Q: What does SevenNet-l3i5 (machine-learned potential) give for tetragonal Co6BSnPb (#129)?
A: The volume is 12.4 Å³/atom.

Q: What does SevenNet-l3i5 (machine-learned potential) give for Ta6MoW4Fe (Imm2)?
A: The volume is 16.7 Å³/atom.